Crystal  Space group  System  Theory  Result
MgLa12Al3  P4/mmm  neutral La vacancy (site 4 of 5), 32-atom cell  DFT-HSE06  density of states within about 0.4 eV of the Fermi level 1.009 states/eV per atom
Ti$_{2}$V$_{2}$N  P4/mmm, no. 123  -  DFT-r2SCAN  density of states within about 0.4 eV of the Fermi level 0.832 states/eV per atom; shear modulus (Hill average) 88.14 GPa; Young's modulus (Hill average) 230.7 GPa; Poisson's ratio (Hill average) 0.309; longitudinal speed of sound in a polycrystal 7.723 km/s; transverse speed of sound in a polycrystal 4.062 km/s
La6GeTe3S2  C2/m  -  r²SCAN+D3(BJ)-ATM+SOC  density of states within about 0.4 eV of the Fermi level 0.459 states/eV per atom
ordered Sn$_{0.25}$Si$_{0.75}$  P3m1, no. 156  As$_{\mathrm{Sn}}$ center (site 2 of 2), on 1 of 8 sublattice sites  DFT-r2SCAN  density of states within about 0.4 eV of the Fermi level 0.152 states/eV per atom
ordered ZrPdCuGa$_{0.5}$Al$_{0.5}$  P$\bar{4}$m2, no. 115  Al$_{\mathrm{Ga}}$[0] center, cell size N$_{atoms}$ = 32  DFT-HSE06  density of states within about 0.4 eV of the Fermi level 0.307 states/eV per atom
Nb$_{3}$CN$_{2}$  R32, no. 155  Ta$_{\mathrm{Nb}}$ center (site 1 of 2), on 1 of 24 sublattice sites  DFT-r2SCAN  density of states within about 0.4 eV of the Fermi level 0.351 states/eV per atom
Nb$_{4}$W$_{2}$C$_{5}$  C2, no. 5  vanadium incorporated on the W sublattice, with 25% vanadium  DFT-PBEsol  density of states within about 0.4 eV of the Fermi level 0.399 states/eV per atom
Fe$_{6}$Ga$_{2}$B  P31m, no. 157  Va$_{\mathrm{Fe}}$[0] center (9-fold site), cell size N$_{atoms}$ = 27  BEEF-vdW  density of states within about 0.4 eV of the Fermi level 0.686 states/eV per atom; spin polarisation near the Fermi level -42.93 %; net spin moment of the cell 38.22 μB; largest spin moment on one atom 2.456 μB
Zr3ZnIn2  P4/mmm  -  MS-PBEl  density of states within about 0.4 eV of the Fermi level 0.748 states/eV per atom
Sc$_{8}$Se  P$\bar{6}$2m, no. 189  Va$_{\mathrm{Sc}}$[0] center (12-fold site), cell size N$_{atoms}$ = 27  vdW-DF3-opt2  density of states within about 0.4 eV of the Fermi level 1.280 states/eV per atom
A15 triniobium aluminide  -  Y$_{\mathrm{Nb}}$ center, on 1 of 24 sublattice sites  r²SCAN+SOC  density of states within about 0.4 eV of the Fermi level 1.102 states/eV per atom
Pd$_{5}$Se$_{2}$  C2/c, no. 15  -  r²SCAN+SOC  density of states within about 0.4 eV of the Fermi level 0.601 states/eV per atom